crystal & symmetry & theory & result \\
\hline
Ba₂TiMoO₆ & P4/mmm, #123 & DFT-PBE & calculated band gap E$_g$ 0.00 eV \\
tetragonal Ge$_9$Si & I-4m2, #119 & GFN1-xTB (tight binding) & frequency of the lowest Γ-point optical mode (negative values denote imaginary frequencies) 50.05 cm^-1 \\